Simulation summary

Crystal  Space group  System  Theory  Remark  Result
Sc7As3Se  P4/nmm  -  r²SCAN  -  volume per atom 20.1 Å3/atom
Mn20Co59  I-4  -  r²SCAN  -  E_f -0.08 eV per atom
Bi3Sb  R-3m  -  r²SCAN+D4  -  ρ_calc 8.88 g/cm^3; formation energy ΔE_cp relative to the most competing phases 9 meV/atom; density of states at the Fermi level 0.08 per eV per atom
Zn8Al8BiAs7S8  Cm  -  r²SCANh  -  computed VBM–CBM gap 1.95 eV
Ga3AsS3  Pc  carriers: holes  HSE06 with spin-orbit coupling where it matters, at 300 K  -  hole density-of-states effective mass (HSE06) 1.42 m₀
Zr3CN2  P63/mmc  -  r²SCAN  -  ρ_calc 7.00 g/cm^3; formation energy ΔE_cp relative to the most competing phases 22 meV/atom; crystal binding energy relative to isolated atoms 7.36 eV per atom; density of states at the Fermi level 0.16 per eV per atom
RbInO2  Pbca  -  an optimally tuned hybrid with spin-orbit coupling  -  computed VBM–CBM gap 4.25 eV
praseodymium aluminate (PrAlO3)  R-3c  -  r²SCAN  4f levels left out  computed VBM–CBM gap 4.49 eV